DFT results

r2SCAN gives hexagonal AlBiC2Hf4 (P-6m2, hexagonal) a Bi 6s orbital occupancy per atom of 1.7, a centroid of the occupied Bi 6s PDOS (E_F = 0) of -11.98 eV, a Bi 6p orbital occupancy per atom of 3.4 and a centroid of the occupied Bi 6p PDOS (E_F = 0) of -4.04 eV. r2SCAN gives orthorhombic Hf3Zn5 (Cmcm, orthorhombic) a Hf 5d orbital occupancy per atom of 3.6, a centroid of the occupied Hf 5d PDOS (E_F = 0) of -1.82 eV, a Zn 3d orbital occupancy per atom of 9.9 and a centroid of the occupied Zn 3d PDOS (E_F = 0) of -7.38 eV. r2SCAN predicts that trigonal BiO6Pt2 (P-31m, trigonal) has a Bi 6s orbital occupancy per atom of 1.7, a centroid of the occupied Bi 6s PDOS (E_F = 0) of -8.94 eV, a Bi 6p orbital occupancy per atom of 1.2, a centroid of the occupied Bi 6p PDOS (E_F = 0) of -4.84 eV, a Pt 5d orbital occupancy per atom of 7.5 and a centroid of the occupied Pt 5d PDOS (E_F = 0) of -4.14 eV. r2SCAN+rVV10 gives orthorhombic Cl4Rb2Sr (Pbam, orthorhombic) a Rb 4p orbital occupancy per atom of 6.0, an occupied Rb 4p band center relative to the valence band maximum of -8.15 eV, a Cl 3p orbital occupancy per atom of 5.8 and an occupied Cl 3p band center relative to the valence band maximum of -0.66 eV. r2SCAN gives orthorhombic GeNa2P2 (Ibam, orthorhombic) a Ge 4s orbital occupancy per atom of 1.3, an occupied Ge 4s band center relative to the valence band maximum of -9.41 eV, a Ge 4p orbital occupancy per atom of 2.5, a P 3p orbital occupancy per atom of 4.1 and an occupied P 3p band center relative to the valence band maximum of -1.99 eV. r2SCAN predicts that monoclinic AuBa2Zn2 (C2/m, monoclinic) has a Ba 5p orbital occupancy per atom of 6.0, a centroid of the occupied Ba 5p PDOS (E_F = 0) of -14.20 eV, an Au 5d orbital occupancy per atom of 9.8, a centroid of the occupied Au 5d PDOS (E_F = 0) of -4.76 eV, a Zn 3d orbital occupancy per atom of 10 and a centroid of the occupied Zn 3d PDOS (E_F = 0) of -7.48 eV. r2SCAN gives monoclinic CoFeSb4 (P2/m, monoclinic) a Sb 5p orbital occupancy per atom of 3.3 and a centroid of the occupied Sb 5p PDOS (E_F = 0) of -3.25 eV. r2SCAN predicts that tetragonal AgAs2Sm (P4/nmm, tetragonal) has a Sm 5d orbital occupancy per atom of 2.2, an Ag 4d orbital occupancy per atom of 9.8, a centroid of the occupied Ag 4d PDOS (E_F = 0) of -4.67 eV, an As 4s orbital occupancy per atom of 1.6, a centroid of the occupied As 4s PDOS (E_F = 0) of -10.62 eV and an As 4p orbital occupancy per atom of 3.7.